Q: What does PBE+D3(BJ) give for a neutral vacant Ga site (Vac_Ga) (site 1 of 4) in ordered Ga0.8Al0.2As [R3m, #160] (vs. pure elements, 40 atoms/cell) (remark: doubtful: it includes the strain energy of another functional's geometry)?
A: The E_form is 3.00 eV.

Q: What does vdW-DF give for a neutral vacant Ga site (Vac_Ga) (site 1 of 4) in ordered GaTe0.25Se0.75 [P3m1, #156] (vs. pure elements, 32 atoms/cell) (remark: doubtful: it includes the strain energy of another functional's geometry)?
A: The E_form is 2.26 eV.

Q: What does DFT (PBEsol) give for a neutral Ti vacancy in Sr2TiO4 [Immm] (under -0.75% of biaxial strain in the (100) plane, 35-atom cell, from the pure elements)?
A: The E_form is 15.18 eV.

Task: estimate the DFT (PBEsol) result for a neutral Al interstitial in Ga5AlAs6 [P3m1] (36-atom cell, from the pure elements) (remark: doubtful).
Answer: E_form 2.25 eV

Q: What does r2SCAN meta-GGA give for a neutral vacant Ta site (Vac_Ta) in K1 O3 Ta1 [Pm-3m, #221] (vs. pure elements, 40 atoms/cell)?
A: The E_form is 19.55 eV.

Task: estimate the DFT (PBE) result for a neutral O vacancy (site 5 of 10) in In4AsPO10 [P1] (32-atom cell, from the pure elements).
Answer: E_form 2.32 eV

Q: What does DFT (PBEsol) give for a neutral vacant Sn site (Vac_Sn) in Ba2 O6 Sn1 Zr1 [Fm-3m, #225] (vs. pure elements, 40 atoms/cell)?
A: The E_form is 11.41 eV.

Task: estimate the RPBE result for the neutral H interstitial (H_i) in Co1 Te2 [Pnnm, #58] (supercell size: 24 atoms, chemical potential limit: Te-rich) (remark: doubtful: it includes the strain energy of another functional's geometry).
Answer: E_form 1.16 eV

Task: estimate the DFT-LDA result for a neutral Cl interstitial in CsICl2 [R-3m] (32-atom cell, from the pure elements).
Answer: E_form 1.13 eV

Task: estimate the MACE-MPA-0 (machine-learned potential) result for a neutral vacant O site (Vac_O) (next to 1 Si and 2 Sn) in ordered Sn0.5Si0.5O2 [Cmmm, #65] (biaxially strained by +1% in the (001) plane (tetragonal {001}), cell of 24 atoms, relative to the elemental phases).
Answer: E_form 4.38 eV

Q: What does SevenNet-l3i5 (machine-learned potential) give for the neutral F interstitial (F_i) in ordered Mg0.5Zn0.5SiO3 [R3, #146] (vs. pure elements, 40 atoms/cell)?
A: The E_form is 1.72 eV.

Task: estimate the r2SCAN+SOC result for a neutral vacant Ba site (Vac_Ba) in ordered Ba0.25Sr0.75 [Fm-3m, #225] (supercell size: 32 atoms, chemical potential limit: Ba-rich) (remark: doubtful: it includes the strain energy of another functional's geometry).
Answer: E_form 0.91 eV